Computed values

crystal; case; theory; remark; result
acid–base equilibrium [Ce(HSO4)(H2O)7]²⁺ ⇌ H⁺ + [Ce(SO4)(H2O)7]⁺ in aqueous medium; ligand, in any protonation state: sulfate; ωB97M-V/C-PCM//B3LYP-D4 with no outer waters and a literature proton hydration energy; the same calculation in ωB97M-V/SMD missed its lab check; negative base-10 logarithm of the acid dissociation constant at 25 °C -8.4
the aqueous equilibrium [Ru(C3H4N2)(H2O)5]²⁺ ⇌ [Ru(C3H4N2)(OH)(H2O)4]⁺ + H⁺; ligand, in any protonation state: pyrazole; r²SCAN-D4/SMD//B3LYP-D4 with 12 explicit outer waters; "the same calculation in ωB97M-V/SMD missed its lab check; the method's mean absolute error on like measurements is 2.6 log units"; negative base-10 logarithm of the acid dissociation constant at 25 °C 5.1
aqueous acid–base equilibrium [Al(OH)3(H2O)2] ⇌ [Al(OH)4]⁻ + H⁺ + H2O; -; PBE0-D3(BJ)/SMD//B3LYP-D4 with no outer waters and a literature proton hydration energy; "the same calculation in ωB97M-V/SMD missed its lab check; the method's mean absolute error on like measurements is 4.1 log units"; negative base-10 logarithm of the acid dissociation constant at 25 °C 2.7
aqueous-phase reaction AsCl2(OH) + H2O → AsCl2(OH)2⁻ + H⁺; -; ωB97M-V/C-PCM//B3LYP-D4 with no outer waters and a literature proton hydration energy; the same calculation in ωB97M-V/SMD missed its lab check; negative base-10 logarithm of the acid dissociation constant at 25 °C -3.5
acid–base equilibrium [Y(HO2)(H2O)6]²⁺ ⇌ H⁺ + [Y(HO2)(OH)(H2O)5]⁺ in aqueous medium; ligand, in any protonation state: peroxide; ωB97M-V/SMD//B3LYP-D4 with 12 explicit outer waters; "this method missed its lab check; the method's mean absolute error on like measurements is 1.6 log units"; "negative base-10 logarithm of the acid dissociation constant at 25 °C 5.3; ΔG° of reaction at 25 °C 30.2 kJ mol⁻¹"
aqueous-phase deprotonation step [MoO2(C6H5O2)(OH)(H2O)] → [MoO2(C6H4O2)(OH)(H2O)]⁻ + H⁺; ligand, in any protonation state: catecholate; r²SCAN-D4/SMD//B3LYP-D4 with no outer waters and a literature proton hydration energy; "the same calculation in ωB97M-V/SMD missed its lab check; the method's mean absolute error on like measurements is 4.0 log units"; negative base-10 logarithm of the acid dissociation constant at 25 °C -1.7
dissociation of [VOF(OH)(H2O)3]⁺ into [VOF(OH)2], 2 H2O and H⁺ in aqueous solution; -; r²SCAN-D4/SMD//B3LYP-D4 with no outer waters and a literature proton hydration energy; "the same calculation in ωB97M-V/SMD missed its lab check; the method's mean absolute error on like measurements is 4.0 log units"; negative base-10 logarithm of the acid dissociation constant at 25 °C -8.4
acid–base equilibrium [La(HO2)(H2O)7]²⁺ ⇌ H⁺ + [La(HO2)(OH)(H2O)6]⁺ in aqueous medium; ligand, in any protonation state: peroxide; ωB97M-V/SMD//B3LYP-D4 with 12 explicit outer waters; "this method missed its lab check; the method's mean absolute error on like measurements is 1.6 log units"; "negative base-10 logarithm of the acid dissociation constant at 25 °C 9.7; ΔG° of reaction at 25 °C 55.4 kJ mol⁻¹"
aqueous-phase deprotonation step [MoO2(C3H3O4)(OH)(H2O)] → [MoO2(C3H2O4)(OH)(H2O)]⁻ + H⁺; ligand, in any protonation state: malonate; DLPNO-CCSD(T)/CBS//B3LYP-D4 plus ωB97M-V/SMD solvation with no outer waters and a literature proton hydration energy; "the same calculation in ωB97M-V/SMD missed its lab check; the method's mean absolute error on like measurements is 4.4 log units"; negative base-10 logarithm of the acid dissociation constant at 25 °C -0.6
aqueous-phase deprotonation step [SnF(OH)3(H2O)2] → [SnF(OH)4(H2O)]⁻ + H⁺; -; PBE0-D3(BJ)/SMD//B3LYP-D4 with 12 explicit outer waters; "the same calculation in ωB97M-V/SMD missed its lab check; the method's mean absolute error on like measurements is 2.2 log units"; negative base-10 logarithm of the acid dissociation constant at 25 °C 1.6
the aqueous equilibrium [Ce(C6H4O2)(H2O)6]⁺ ⇌ [Ce(C6H4O2)(OH)(H2O)4] + H2O + H⁺; ligand, in any protonation state: catecholate; r²SCAN-D4/SMD//B3LYP-D4 with 12 explicit outer waters; "the same calculation in ωB97M-V/SMD missed its lab check; the method's mean absolute error on like measurements is 2.6 log units; Ce's f orbital was held fixed, which can move it by several kJ/mol"; negative base-10 logarithm of the acid dissociation constant at 25 °C 10.0
aqueous-phase deprotonation step [Rh(OH)3(H2O)3] → [Rh(OH)4(H2O)2]⁻ + H⁺; -; ωB97M-V/SMD//B3LYP-D4 with no outer waters and a literature proton hydration energy; "this method missed its lab check; the method's mean absolute error on like measurements is 4.1 log units"; "negative base-10 logarithm of the acid dissociation constant at 25 °C 9.8; ΔG° of reaction at 25 °C 55.7 kJ mol⁻¹"